Calculated properties

| formula | symmetry | method | result |
|---|---|---|---|
| GeBi$_2$Se$_2$Te$_2$ | No. 166 | DFT-PBEsol | ΔH$_f$ -0.04 eV/atom |
| Li2YScTe4 | Cmmm | DFT-PBEsol | energy difference ΔE with respect to the P2/m ordered configuration 87.92 meV atom⁻¹ |